formula; system; theory; remark; result
butanal adsorbed on α-cristobalite SiO2(101) with 4.9 single silanols per nm²; molecularly adsorbed at 0.61 per nm²; ωB97M-V//r²SCAN+rVV10; "the same calculation in r2SCAN+rVV10 missed its lab check; at best metastable, as a reacted form is lower in r2SCAN+rVV10"; energy of adsorption, negative when adsorption is favorable -0.86 eV
AlMe3 adsorbed on hydroxylated monoclinic HfO2(001), with 7.6 bridging OH per nm²; molecularly adsorbed at 0.95 per nm²; HSE06-D3//r²SCAN+rVV10; "not checked against measurements; counts from the monomer, though the vapour can be largely dimers"; energy of adsorption, negative when adsorption is favorable -1.90 eV
imidazole adsorbed on Si(100)-(2×1), with one H on each dimer atom; molecularly adsorbed at 0.85 per nm²; RPBE-D3//r²SCAN+rVV10; not checked against measurements; energy of adsorption, negative when adsorption is favorable -0.29 eV
Al(CH3)2Cl* on Al/Ni-terminated NiAl(110) precovered with 8.5 CO/nm²; A = 0.94 nm²; optB88-vdW//rev-vdW-DF2; the same calculation in rev-vdW-DF2 missed its lab check on clean surfaces; E_ad (negative = bound) -0.76 eV
H2S adsorbed on bare α-Al2O3(1-102); coverage 0.82 per nm², intact; ωB97M-V//r²SCAN+rVV10; "not checked against measurements; at best metastable, as a reacted form is lower in r2SCAN+rVV10"; energy of adsorption, negative when adsorption is favorable -0.81 eV
Si(OEt)4 adsorbed on β-Si3N4(0001) with 6.0 NH2 and 6.0 NH per nm²; coverage 0.67 per nm², intact; rev-vdW-DF2//r²SCAN+rVV10; not checked against measurements; energy of adsorption, negative when adsorption is favorable -0.73 eV
cyclo[CH(CH(CH3)2)CH2CH2CH(CH3)CH2CH2] adsorbed on Ru(0001); -; optB88-vdW//rev-vdW-DF2; the same calculation in rev-vdW-DF2 missed its lab check; "E_ad (negative = bound) -1.23 eV; formation energy referenced to gas-phase CH4 and H2 5.01 eV"
CoH(PF3)4 on the Si-terminated (111) surface of CoSi2; -; rev-vdW-DF2; this method missed its lab check; "E_ad (negative = bound) -0.55 eV; ΔE_f [Co(s), HF(g), PH3(g), H2(g) reference] -8.25 eV"
CF3CHCHC(CF3)O on the Al-terminated (001) surface of θ-phase CuAl2; -; r²SCAN+rVV10//rev-vdW-DF2; the same calculation in rev-vdW-DF2 missed its lab check; "E_ad (negative = bound) -3.50 eV; ΔE_f [H2O(g)/CH4(g)/HF(g)/H2(g) reference] 6.88 eV"
cyclo[CH2CH2CH2CHCH] adsorbed on Cu(111); -; optB88-vdW//rev-vdW-DF2; the same calculation in rev-vdW-DF2 missed its lab check; "E_ad (negative = bound) -0.65 eV; formation energy referenced to gas-phase CH4 and H2 4.15 eV"
Zr(NMe2)4 adsorbed on TiN(111), with a full layer of NH in the places of the next N; molecularly adsorbed at 0.68 per nm²; r²SCAN+rVV10; "not checked against measurements; an idealized termination"; energy of adsorption, negative when adsorption is favorable -0.90 eV
CO2 adsorbed on OH-terminated amorphous InGaZnO4 (6.9 OH nm⁻²); molecularly adsorbed at 0.86 per nm²; ωB97M-V//r²SCAN+rVV10; "not checked against measurements; one small patch, and a learned potential made the glass; the surface is metastable, as it has a lower form; at best metastable, as a reacted form is lower in r2SCAN+rVV10; a bond of the surface opens"; energy of adsorption, negative when adsorption is favorable -0.92 eV
H2O adsorbed on the silicon-terminated (112) face of tetragonal MoSi2 already covered with 7.3 oxygen atoms per square nanometer; A = 1.24 nm²; optB88-vdW//rev-vdW-DF2; "the same calculation in rev-vdW-DF2 missed its lab check on clean surfaces; the surface itself rearranges; the layer rearranges into a lower form than its reference; the layer has a lower arrangement that the search missed; may include a further rebuilding of the surface"; "E_ad (negative = bound) -0.76 eV; coverage-induced change in adsorption energy from the clean surface (positive if weaker) -0.34 eV"